First-principles data

Mn [P63/mmc], (0001) surface, 5.9 Å film by HSE => DOS near EF (about ±0.2 eV) 0.715 states/eV per atom
Zr2Co2Sn [P4/mbm] by SOGGA => DOS near EF (about ±0.2 eV) 0.805 states/eV per atom